Calculations on a neutral vacancy on the hafnium sublattice (10-fold site) in a sheet of Hf3Se2 (20 atoms/cell) with N12 yield a work function φ of 3.9 eV. With PBEsol, we obtain for the (11-20) facet of NiPd2Sc4Zn (R-3m) (9.2 Å thick layer) a density of states N(E) averaged over approximately E_F ± 0.2 eV of 0.892 states/eV per atom.